Computed values

## rocksalt-structured Al₀.₈₃Sc₀.₁₇N with substitutional Ga at a cation fraction of 50%, stress-free, one quasi-random Ga24Al16Sc8N48 cell
r²SCAN+rVV10 results
effective CN of N: 5.9
average length of bonds to N: 2.098 angstrom